First-principles data

ordered ScTa0.5Nb0.5O4 (Pnc2)
functional: LDA
remark: doubtful: it includes the strain energy of another functional's geometry
enthalpy of formation: -3.54 eV atom⁻¹

ZrAl2SrO6 (Imm2)
functional: GGA-PBE
enthalpy of formation: -3.04 eV atom⁻¹

ScInO3 (R3c)
functional: LAK
remark: doubtful: it includes the strain energy of another functional's geometry
enthalpy of formation: -2.92 eV atom⁻¹

Fe2PtNi5 (Pmmm)
functional: r²SCAN
remark: doubtful: it includes the strain energy of another functional's geometry
enthalpy of formation: -0.17 eV atom⁻¹

Sn4PdCo (P4/mmm)
functional: RPBE
enthalpy of formation: -0.09 eV atom⁻¹

Be3SbBi (Pmm2)
functional: PET-OMat-S (machine-learned potential)
enthalpy of formation: 0.42 eV atom⁻¹

hafnium disilicide (Fddd)
functional: LDA
enthalpy of formation: -0.61 eV atom⁻¹

Sn2Si3Ge5 (I-4m2)
functional: rev-vdW-DF2
enthalpy of formation: 0.09 eV atom⁻¹